Q: What does DFT-PBEsol give for rhombohedral MnCoPt4Al2 intermetallic (space group R-3m, #166) (at p = 5 GPa)?
A: The volume change is -2.264 %.

Q: What does MACE-MPA-0 (machine-learned potential) give for rhombohedral magnesium zinc oxide MgZn5O6 (space group R3, #146) ((0001) biaxial strain, ε = -2%)?
A: The E_strain is 6.803 meV atom⁻¹ and the average in-plane stress (tensile positive) is -4.490 GPa.

Task: estimate the DFT-r2SCAN result for alpha-GeTe (space group R3m, #160).
Answer: computed minimum direct band gap 0.436 eV

Task: estimate the DFT-PBEsol result for tetragonal yttrium scandium germanide YScGe (space group I4/mmm, #139).
Answer: mean density of states in a window of roughly ±0.2 eV centred on EF 1.271 states/eV per atom

Q: What does DFT (LDA) give for rhombohedral cadmium zinc oxide CdZnO2 (space group R3m, #160)?
A: The volume per atom is 13.5 Å³/atom.

Q: What does DFT-PBE give for cubic rubidium tin bromide RbSnBr3 (space group Pm-3m, #221) ((111) biaxial strain, ε = +1%)?
A: The lowest zone-center optical phonon frequency (negative if imaginary) is -33.45 cm^-1.

Task: estimate the DFT (LDA) result for rhombohedral Ga2TeSe (space group R3m, #160).
Answer: volume per atom 26.5 Å³/atom

Q: What does PBE0@PBE give for a two-dimensional structure of BiSb3Se6?
A: The CBM depth below vacuum is 4.57 eV.

Task: estimate the DFT-PBE result for rhombohedral potassium yttrium sulfide KYS2 (space group R-3m, #166).
Answer: lowest zone-center optical phonon frequency (negative if imaginary) 99.08 cm^-1, mean clamped-ion dielectric constant 4.772, polarization-averaged long-wavelength refractive index 2.184 and refractive index difference ne − no -0.283

Task: estimate the PBE0 result for trigonal scandium aluminum nitride ScAlN2 (space group P3m1, #156).
Answer: computed band-gap energy 5.07 eV

Q: What does PBE0 give for HfNiSi (space group F-43m) (+3% biaxial strain in the (001) plane)?
A: The computed minimum direct band gap is 2.087 eV.

Q: What does DFT-PBEsol give for rhombohedral Al4P2AsSb (space group R3m, #160)?
A: The calculated density is 3.303 g/cm³, the mean NN distance is 2.420 Å, the cell length a is 4.019 Å, the lattice parameter c is 39.53 Å and the mean distance between the aluminum site and the 4 closest atoms is 2.467 Å.

Q: What does DFT-PBEsol give for tetragonal strontium hafnium titanium oxide Sr2HfTiO6 (space group P4/mmm, #123)?
A: The volume per atom is 12.8 Å³/atom.

Task: estimate the DFT (LDA) result for rhombohedral In2Al2PAs3 (space group R3m, #160).
Answer: computed band-gap energy 0.71 eV

Task: estimate the DFT-PBE result for monoclinic tantalum niobium carbide TaNbC2 (space group Cm, #8) (in the unit cell of TaNbN2).
Answer: mean NN distance 2.201 Å and mean distance between the carbon site and the 6 closest atoms 2.214 Å

Q: What does MACE-MPA-0 (machine-learned potential) give for monoclinic Zr7C3N4 (space group C2/m, #12) (under biaxial strain of +1.6% in the (001) plane, other dimensions fixed)?
A: The E_strain is 12.05 meV atom⁻¹ and the average in-plane stress (tensile positive) is 9.177 GPa.